Computed values

Task: estimate the r2SCAN result for Cu₂FeGaS₄ in P222₁.
Answer: magnetic moment 0.00 μB per atom

Q: What does r2SCAN give for Pb₂YRuO₆ in C2/m?
A: The magnetic moment is 0.00 μB per atom.

Task: estimate the r2SCAN result for Zr₄CdAl₂ in Cmmm.
Answer: magnetic moment 0.00 μB per atom

Task: estimate the PBE result for SiO₂ in Fdd2.
Answer: magnetic moment 0.00 μB per atom

Task: estimate the PBE result for CsCl-type LuAu.
Answer: magnetic moment 0.00 μB per atom

Task: estimate the PBE result for BaCuSn₂ in Cmcm.
Answer: magnetic moment 0.00 μB per atom

Q: What does r2SCAN give for CoNi₂Sn₄ in C2/m?
A: The magnetic moment is 0.00 μB per atom.

Task: estimate the r2SCAN+rVV10 result for CrSeCl in P-3m1.
Answer: magnetic moment 1.00 μB per atom

Q: What does r2SCAN give for Pa₂V in P6/mmm?
A: The magnetic moment is 0.00 μB per atom.

Q: What does r2SCAN give for UPdGe in Pnma?
A: The magnetic moment is 0.00 μB per atom.

Q: What does r2SCAN+rVV10 give for KNaLu2Te4 in R-3m?
A: The magnetic moment is 0.00 μB per atom.

Q: What does r2SCAN+rVV10 give for RbInBr₄ in I4₁/a?
A: The magnetic moment is 0.00 μB per atom.

Q: What does r2SCAN+U+rVV10 give for Na₃Ag₂V₃F₂₂ in P-1?
A: The magnetic moment is 0.00 μB per atom.

Task: estimate the r2SCAN result for TiTc in Pm-3m.
Answer: magnetic moment 0.00 μB per atom

Q: What does PBE give for Zr₃Cu₄Si₆ in I4/mmm?
A: The magnetic moment is 0.00 μB per atom.

Task: estimate the r2SCAN result for FeCr₂Te₄ in C2/m.
Answer: magnetic moment 1.40 μB per atom